formula & symmetry & case & method & remark & result \\
\hline
rhombohedral LaAuS$_{2}$ & No. 166 & (10-10) surface, film thickness 7.7 Å & DFT-HSE06 & doubtful: two programs disagree under PBEsol & minimum atomic pair distance r$_{min}$ 2.261 Å \\
D019 MoIr$_{3}$ & - & - & HSE12s & - & electronic DOS in a window of about ±0.4 eV centered on the Fermi energy 0.501 states/eV per atom \\
Zr2VTe4 & C2/m & (001) surface, 12.1 Å film & PBEsol+DMFT & - & maximum dynamically screened moment of a d shell in the paramagnetic state 2.557 μ_B; largest instantaneous d-shell magnetic moment 2.892 μ_B \\
La2CoPdC & P4/mmm & Cd substituting for Pd, 1 in 6 & DFT-r2SCAN & - & lattice constant a 5.339 Å; c 3.609 Å; mean distance between the dopant and its 22 nearest neighbours 3.728 Å; volume change per atom 1.102 % \\